Ag3In4O8 (R-3m) by HSEsol -> cell volume per atom 15.2 Å³/atom
In3RhO6 (Ia-3) by DFT-r2SCAN -> modulus of elasticity in shear 69 GPa, tensile modulus 184 GPa
Sr2MgPt2 (Immm) by DFT-r2SCAN -> incompressibility 64 GPa
Ta2Nb2Ge2C3 (P-3m1) by DFT-r2SCAN -> cell volume per atom 13.3 Å³/atom
AgMg2AlS4 (I-4) by DFT-r2SCAN -> modulus of elasticity in shear 21 GPa, tensile modulus 58 GPa
Lu6Bi9MgTe24 (R3m) by r²SCAN+rVV10 -> incompressibility 28 GPa
Sc5Ti4Pt18 (F-43m) by DFT-r2SCAN (remark: the magnetic order is undecided) -> magnetic moment per atom 0.01 Bohr magnetons per atom
LiMgCdAlO4 (Pc) by DFT-HSE06 -> calculated direct gap Eg^dir 4.39 eV